* adsorbed CH3CHCH2 on Cu(111): rev-vdW-DF2 (remark: this method missed its lab check on binding energies) harmonic Gibbs free energy of adsorption at 10 Pa and 200 °C 0.76 eV, harmonic Gibbs free energy of adsorption at 10 Pa and 300 °C 1.00 eV, harmonic Gibbs free energy of adsorption at 10 Pa and 400 °C 1.23 eV